Calculated properties

With PBEsol on rescaled r2SCAN geometries, we obtain for an unsupported 0.42-nm-thick nanosheet with (100) faces, made of Cu3Al (No. 59) (with the a axis shorter than b, 2 atomic layers) (remark: not checked against measurements) an energy per atom relative to the bulk crystal at 0 K of 0.539 eV per atom and a surface excess energy based on nominal area at 0 K of 1.51 J m⁻².
Calculations on a free-standing 1.29 nm diameter [100] nanowire of Al3Ti (I4/mmm) (D022 structure, 32 atoms per repeat, as Al24Ti8) with RPBE on rescaled r2SCAN geometries (remark: not checked against measurements) yield an energy per atom relative to the bulk crystal at 0 K of 0.561 eV per atom and a surface excess energy based on nominal area at 0 K of 1.81 J m⁻².
Calculations on a free-standing 0.43 nm thick (10-10) film of Cu2Al3 (P-3m1) (4 atomic layers, both faces Al-terminated) with PBEsol on rescaled r2SCAN geometries (remark: not checked against measurements) yield an E − E_bulk per atom (0 K, μ of excess atoms set to that of metallic Al) of 0.580 eV per atom and an excess energy normalised by nominal surface area (T = 0 K, extra atoms referred to aluminum metal) of 1.36 J m⁻².
Calculations on a free-standing [100] NW (diameter 0.96 nm) of OsAl (No. 221) (16 atoms per repeat, as Al8Os8) with r2SCAN meta-GGA (remark: not checked against measurements; partly reconstructed from the ideal cut) yield an energy per atom relative to the bulk crystal at 0 K of 1.018 eV per atom and a surface excess energy based on nominal area at 0 K of 2.90 J m⁻².